Computed values

A15 GeNb3 (Pm-3n, No. 223) by optB86b-vdW → ΔE_f -0.30 eV atom⁻¹
CsSbSe2 (P2_1/c, No. 14) by B3LYP → computed bandgap 2.27 eV